Simulation summary

Task: estimate the DFT (LDA) result for Zn-Si co-doped wurtzite AlN with 25% Zn and 25% Si on the cation sites (zero external stress, random alloy modelled by one Al₂₄Zn₁₂Si₁₂N₄₈ SQS, no domain walls) (remark: not checked against measurements).
Answer: piezoelectric stress coefficient e33 1.20 C/m², piezoelectric stress coefficient e31 -0.53 C/m², piezoelectric stress coefficient e15 -0.35 C/m² and e31,f -0.87 C/m²

Task: estimate the DFT (PBEsol) result for the solute element Ag at the (111)-oriented free surface of copper in No. 225 (unreconstructed stepped (332) slab, type-B close-packed step edge with a triangular microfacet, terraces 11.7 Å across, terrace-adsorbed Ag in the fcc hollow position, 7.6 Å of step per adatom) (remark: not checked against measurements; on a coarse k-mesh).
Answer: site energy referenced to the most favourable on-terrace adatom site 0.01 eV

Task: estimate the transition-state theory on r2SCAN+rVV10 result for one triplet O2 molecule in Si₂₈B₂₄N₅₄C₈H₁₀ model of amorphous SiBCN with 8 at.% hydrogen (single-cell bottleneck, center-to-nearest-atom distance 0.59 Å in the pristine glass, closest approach 1.92 Å between O and Si) (remark: not checked against measurements; the glass is a bond-switching model; bonds of the glass change; the search can miss sites where the gas takes an electron or reacts; may hold only below about 10^5 Pa; for the intact gas, which may also react with the glass; the gas reacts beyond the saddle; counted from a lower form of the glass; the gas is partly an ion, which semilocal DFT favours; some of the gas's spin passes to the glass; another electronic state may be lower; uncertain by an order of magnitude or more; a real film may be far more permeable).
Answer: log10 of that cell's dilute-gas permeability in mol/(m s Pa) at 25 °C -52.1

Q: What does hybrid DFT (HSE06) give for a Si vacancy with added 2 H near the interface of SiO2 on 4H-SiC(11-20) (distance 2.3 Å from interface 1 into 4H-SiC) (remark: one site in one model; the defect moves or rebonds away from this site; not checked against measurements)?
A: The binding energy of 2 H relative to free atoms (positive = bound), in charge state -1 before and after is 7.90 eV and the binding energy (positive if bound) relative to 2 free H atoms (Fermi level at mid-gap of 4H-SiC) is 6.71 eV.

Task: estimate the PBE0-D3(BJ)/SMD//B3LYP-D4 with no outer waters result for the aqueous equilibrium [TaO(OH)4(H2O)]⁻ + C2H2O4 ⇌ [Ta(C2O4)(OH)4]⁻ + 2 H2O (ligand, in any protonation state: oxalate) (remark: not checked against measurements, and ωB97M-V/SMD's mean absolute error on binding constants is 8.1 log units).
Answer: decadic logarithm of K_eq at 25 °C 18.8

Task: estimate the HSE06+rVV10 on r2SCAN+rVV10 geometries result for one W atom on free-standing monolayer 1H-WS2 with a vacancy of one W and three of its S neighbours (cut from the upper face) (where it lands from above, in a periodic sheet of 77 atoms).
Answer: HOMO level, with the atom-side vacuum level as zero -5.75 eV and E_LUMO − E_vac (atom side) -5.03 eV

Task: estimate the r2SCAN+rVV10 result for single Na atom on freestanding graphene containing a C monovacancy at 6% biaxial tension (adatom at its adsorption site, supercell with 71 sheet atoms).
Answer: work function on the side with the atom 4.06 eV

Q: What does LAK on r2SCAN geometries give for an In atom (bonded to 5 O at 2.05 to 2.51 Å) in InGaZnO₄ in a low-density amorphous state at 4.75 g/cm³ (quenched, defect-free, sample ID 1) (remark: such values missed their lab check, which had only other elements; a learned potential made the glass; the sign means little, as η is near 1)?
A: The ¹¹⁵In quadrupolar coupling constant C_Q is -135 MHz.

Task: estimate the RPBE result for the Fe solute–vacancy exchange jump into a neighboring Ta site of tantalum metal in No. 229 (2.86 Å hop along (0.5, 0.5, 0.5) in fractional coordinates) (remark: not checked against measurements).
Answer: migration barrier 0.77 eV

Task: estimate the DFT (r2SCAN) result for Hf₀.₅Zr₀.₅O₂ (polar orthorhombic, No. 29) doped with Ta on 6.25% of cation sites and N on 3.12% of anion sites (zero stress, single Hf₁₅Zr₁₅Ta₂O₆₂N₂ SQS cell, homogeneous polarization switching with polar and spacer layers interchanged) (remark: not checked against measurements).
Answer: energy offset of the reversed-polarization state from the starting state, without dopant migration 14.3 meV per formula unit and ½ΔP on switching, c-axis component 51.6 μC/cm2

Task: estimate the optB88-vdW//rev-vdW-DF2 result for the reaction SiCl3N(CH3)2* → SiCl2N(CH3)2* + Cl* on Si-terminated TiSi(210) (axes b < c < a) (remark: the same calculation in rev-vdW-DF2 missed its lab check).
Answer: activation energy from the adsorbed reactant 0.32 eV and apparent activation barrier, referenced to the gas-phase reactant -0.68 eV

Q: What does harmonic transition-state theory on rev-vdW-DF2 give for the reaction EtCpH* → (EtCp)* + H* on Ni/Si-terminated NiSi(010) (axes b < a < c) (EtCpH: 1-ethylcyclopentadiene) (remark: this method missed its lab check on barriers)?
A: The log10 of the forward rate coefficient in s⁻¹ at 200 °C is 4.6, the log10 of the forward rate coefficient in s⁻¹ at 300 °C is 6.2, the log10 of the forward rate coefficient in s⁻¹ at 400 °C is 7.3, the log10 of the reverse rate coefficient in s⁻¹ per surface site at 300 °C, for unit coverages of the reacting species is 6.0 and the log10 of the reaction probability per incident gas molecule at 300 °C is 0.0.